With r2SCAN, we obtain for nitrogen substituting for oxygen in amorphous Ga2O3 (Q = 0, N coordination: 3 × Ga at 1.88, 1.89, 2.13 Å) (remark: a learned potential made the glass) a Bader effective charge of that N of -1.18 e.